Formula	Case	Functional	Remark	Desorption energy (E$_{des}$) of the etch product [eV]
(0001) surface of fluorinated α-Al$_{2}$O$_{3}$, 15.3 F atoms/nm²	reaction Al(SCH3)3* → Al vacancy + Al(SCH3)3(g) at a top Al atom (originally bonded to 3 O and 3 F), 1.37 nm² cell	RPBE//r2SCAN+rVV10	not checked against measurements	-0.47